DFT results

La2CCl2 (P-3m1) by rVV10 => second-order elastic constant C13 18.84 GPa, second-order elastic constant C33 38.10 GPa, second-order elastic constant C44 12.48 GPa, polycrystalline Poisson's ratio ν (Hill average) 0.284
Ba4MgTe5 (R-3m) by DFT (PBEsol) => second-order elastic constant C13 27.01 GPa, second-order elastic constant C33 51.75 GPa, second-order elastic constant C44 25.21 GPa, polycrystalline Poisson's ratio ν (Hill average) 0.300, vL (polycrystal) 3.256 km/s, speed of sound (shear waves, polycrystal) 1.741 km/s
NaPt2Se3 (R-3m) by DFT (PBEsol) => second-order elastic constant C13 20.49 GPa, second-order elastic constant C33 34.27 GPa, second-order elastic constant C44 6.16 GPa, polycrystalline Poisson's ratio ν (Hill average) 0.324, vL (polycrystal) 2.601 km/s, speed of sound (shear waves, polycrystal) 1.327 km/s
BaTiN2 (I-42d) by DFT (PBEsol) => second-order elastic constant C13 81.75 GPa, second-order elastic constant C33 100.7 GPa, second-order elastic constant C44 36.46 GPa, polycrystalline Poisson's ratio ν (Hill average) 0.349, vL (polycrystal) 5.279 km/s, speed of sound (shear waves, polycrystal) 2.542 km/s
Mg3Cd3SeTe5 (P3m1) by DFT (PBEsol) => second-order elastic constant C13 27.62 GPa, second-order elastic constant C33 63.13 GPa, second-order elastic constant C44 10.69 GPa, polycrystalline Poisson's ratio ν (Hill average) 0.356, vL (polycrystal) 3.433 km/s, speed of sound (shear waves, polycrystal) 1.623 km/s
Zr2GeC (R3m) by HISS => second-order elastic constant C13 87.88 GPa, second-order elastic constant C33 302.7 GPa, second-order elastic constant C44 100.6 GPa, polycrystalline Poisson's ratio ν (Hill average) 0.228, vL (polycrystal) 6.599 km/s, speed of sound (shear waves, polycrystal) 3.917 km/s
YAgAs (P-6m2) by DFT (PBEsol) => second-order elastic constant C13 43.68 GPa, second-order elastic constant C33 126.0 GPa, second-order elastic constant C44 47.00 GPa, orientationally averaged unscreened plasma frequency 4.000 eV, Drude ħω_p (ab-plane component) 4.044 eV, Drude ħω_p (c-axis component) 3.911 eV
AgCuIn2S4 (I-42m) by DFT (r2SCAN) => second-order elastic constant C13 57.86 GPa, second-order elastic constant C33 80.65 GPa, second-order elastic constant C44 29.15 GPa, polycrystalline Poisson's ratio ν (Hill average) 0.359, vL (polycrystal) 4.444 km/s, speed of sound (shear waves, polycrystal) 2.084 km/s
MoVS3Te (P3m1) by r²SCAN+D3(BJ) => second-order elastic constant C13 9.92 GPa, second-order elastic constant C33 54.90 GPa, second-order elastic constant C44 13.50 GPa, highest spin moment of any atom 0.862 μ_B, polycrystalline Poisson's ratio ν (Hill average) 0.244
LaScSe2 (R3m) by DFT (PBEsol) => second-order elastic constant C13 65.97 GPa, second-order elastic constant C33 134.8 GPa, second-order elastic constant C44 64.86 GPa, orientationally averaged unscreened plasma frequency 2.463 eV, directionally averaged resistivity–mean free path product 32.60 10⁻¹⁶ Ω m², ρλ figure of merit for basal-plane transport 29.60 10⁻¹⁶ Ω m²
Mg4S2SeTe (R3m) by DFT (PBEsol) => second-order elastic constant C13 32.19 GPa, second-order elastic constant C33 80.64 GPa, second-order elastic constant C44 11.51 GPa, polycrystalline Poisson's ratio ν (Hill average) 0.359, vL (polycrystal) 4.787 km/s, speed of sound (shear waves, polycrystal) 2.247 km/s
GaAl2As2P (I-4m2) by DFT (PBEsol) => second-order elastic constant C13 56.41 GPa, second-order elastic constant C33 113.3 GPa, second-order elastic constant C44 55.29 GPa, polycrystalline Poisson's ratio ν (Hill average) 0.262, calculated Vickers hardness (empirical relation) 6.480 GPa, vL (polycrystal) 5.890 km/s
Ti2MoGa (P4/mmm) by DFT (PBEsol) => second-order elastic constant C13 104.7 GPa, second-order elastic constant C33 229.5 GPa, second-order elastic constant C44 54.08 GPa, orientationally averaged unscreened plasma frequency 4.233 eV, Drude ħω_p (ab-plane component) 4.560 eV, Drude ħω_p (c-axis component) 3.487 eV
NbAl3 (P4/mmm) by DFT (PBEsol) => second-order elastic constant C13 46.98 GPa, second-order elastic constant C33 204.8 GPa, second-order elastic constant C44 35.07 GPa, polycrystalline Poisson's ratio ν (Hill average) 0.346, vL (polycrystal) 6.038 km/s, speed of sound (shear waves, polycrystal) 2.927 km/s
La2LuScO6 (P-6m2) by DFT (PBEsol) => second-order elastic constant C13 51.93 GPa, second-order elastic constant C33 337.5 GPa, second-order elastic constant C44 27.40 GPa, polycrystalline Poisson's ratio ν (Hill average) 0.348, vL (polycrystal) 5.609 km/s, speed of sound (shear waves, polycrystal) 2.708 km/s
Cs2AuI (P4/mmm) by DFT (PBEsol) => second-order elastic constant C13 7.81 GPa, second-order elastic constant C33 23.84 GPa, second-order elastic constant C44 8.17 GPa, polycrystalline Poisson's ratio ν (Hill average) 0.243, vL (polycrystal) 2.026 km/s, speed of sound (shear waves, polycrystal) 1.180 km/s
ZnAlPS (R3m) by DFT (PBEsol) => second-order elastic constant C13 45.94 GPa, second-order elastic constant C33 156.3 GPa, second-order elastic constant C44 35.76 GPa, polycrystalline Poisson's ratio ν (Hill average) 0.287, vL (polycrystal) 6.455 km/s, speed of sound (shear waves, polycrystal) 3.528 km/s
AgMg2BO4 (I-42m) by DFT (PBEsol) => second-order elastic constant C13 121.4 GPa, second-order elastic constant C33 148.8 GPa, second-order elastic constant C44 72.47 GPa, polycrystalline Poisson's ratio ν (Hill average) 0.333, vL (polycrystal) 6.853 km/s, speed of sound (shear waves, polycrystal) 3.426 km/s
Be2SnSiAs4 (I-4) by HISS => second-order elastic constant C13 51.12 GPa, second-order elastic constant C33 139.8 GPa, second-order elastic constant C44 70.90 GPa, polycrystalline Poisson's ratio ν (Hill average) 0.207, vL (polycrystal) 5.778 km/s, speed of sound (shear waves, polycrystal) 3.511 km/s
CuRh3 (I4/mmm) by HISS => second-order elastic constant C13 189.0 GPa, second-order elastic constant C33 378.0 GPa, second-order elastic constant C44 152.3 GPa, polycrystalline Poisson's ratio ν (Hill average) 0.298, vL (polycrystal) 5.896 km/s, speed of sound (shear waves, polycrystal) 3.163 km/s
Zr2CuGe (P4/mmm) by DFT (PBEsol) => second-order elastic constant C13 117.4 GPa, second-order elastic constant C33 175.4 GPa, second-order elastic constant C44 75.78 GPa, polycrystalline Poisson's ratio ν (Hill average) 0.381, vL (polycrystal) 4.781 km/s, speed of sound (shear waves, polycrystal) 2.097 km/s
Sc2AsO (R-3m) by DFT (PBEsol) => second-order elastic constant C13 89.87 GPa, second-order elastic constant C33 213.7 GPa, second-order elastic constant C44 96.47 GPa, orientationally averaged unscreened plasma frequency 3.930 eV, Drude ħω_p (ab-plane component) 4.034 eV, Drude ħω_p (c-axis component) 3.713 eV
MgCdZn2S4 (R3m) by DFT (PBEsol) => second-order elastic constant C13 44.83 GPa, second-order elastic constant C33 122.2 GPa, second-order elastic constant C44 18.35 GPa, polycrystalline Poisson's ratio ν (Hill average) 0.345, vL (polycrystal) 5.047 km/s, speed of sound (shear waves, polycrystal) 2.455 km/s
Nb2TaRh (P4/mmm) by hybrid DFT (HSE06) => second-order elastic constant C13 159.7 GPa, second-order elastic constant C33 315.6 GPa, second-order elastic constant C44 68.15 GPa, polycrystalline Poisson's ratio ν (Hill average) 0.398
NaAlSe2 (P-3m1) by DFT (PBEsol) => second-order elastic constant C13 19.60 GPa, second-order elastic constant C33 88.61 GPa, second-order elastic constant C44 23.44 GPa, polycrystalline Poisson's ratio ν (Hill average) 0.247, vL (polycrystal) 4.708 km/s, speed of sound (shear waves, polycrystal) 2.727 km/s
ZrSn2S6 (R-3) by HSE06+D3(BJ) => second-order elastic constant C13 15.05 GPa, second-order elastic constant C33 41.98 GPa, second-order elastic constant C44 12.58 GPa, polycrystalline Poisson's ratio ν (Hill average) 0.254
NbNi (P4/nmm) by DFT (PBEsol) => second-order elastic constant C13 163.7 GPa, second-order elastic constant C33 307.6 GPa, second-order elastic constant C44 89.64 GPa, polycrystalline Poisson's ratio ν (Hill average) 0.392
CuSnSbTe (R3m) by DFT (PBEsol) => second-order elastic constant C13 30.90 GPa, second-order elastic constant C33 95.21 GPa, second-order elastic constant C44 16.83 GPa, polycrystalline Poisson's ratio ν (Hill average) 0.325, vL (polycrystal) 3.582 km/s, speed of sound (shear waves, polycrystal) 1.822 km/s
RbNaZn2P2 (P-3m1) by DFT (PBEsol) => second-order elastic constant C13 12.98 GPa, second-order elastic constant C33 45.61 GPa, second-order elastic constant C44 17.95 GPa, polycrystalline Poisson's ratio ν (Hill average) 0.220, vL (polycrystal) 4.657 km/s, speed of sound (shear waves, polycrystal) 2.792 km/s
Y2CuZn (P4/mmm) by hybrid DFT (HSE06) => second-order elastic constant C13 43.29 GPa, second-order elastic constant C33 105.7 GPa, second-order elastic constant C44 38.60 GPa, polycrystalline Poisson's ratio ν (Hill average) 0.260, vL (polycrystal) 4.439 km/s, speed of sound (shear waves, polycrystal) 2.530 km/s
SrPb2SnTe4 (P4/mmm) by hybrid DFT (HSE06) => second-order elastic constant C13 7.55 GPa, second-order elastic constant C33 102.2 GPa, second-order elastic constant C44 12.86 GPa, polycrystalline Poisson's ratio ν (Hill average) 0.252, vL (polycrystal) 3.261 km/s, speed of sound (shear waves, polycrystal) 1.877 km/s
Cs2Ba2AsSb (P4mm) by DFT (PBEsol) => second-order elastic constant C13 10.88 GPa, second-order elastic constant C33 25.87 GPa, second-order elastic constant C44 2.63 GPa, polycrystalline Poisson's ratio ν (Hill average) 0.332, vL (polycrystal) 2.172 km/s, speed of sound (shear waves, polycrystal) 1.088 km/s